Calculated properties

Task: estimate the PET-MAD-S 1.6+D3(BJ) (machine-learned potential) result for lithium niobite (LiNbO2) (uniaxially strained by +3% along [11-20]).
Answer: E_strained − E_unstrained 8.752 meV/atom and stress along the uniaxial loading direction (positive for tension) 9.768 GPa

Task: estimate the LDA result for the lithium iridium selenide LiIrSe2 (R-3m, rhombohedral) (ε_biax = -3% in the (11-20) plane).
Answer: E_strained − E_unstrained 11.71 meV/atom and average in-plane normal stress (+ tensile, − compressive) -3.793 GPa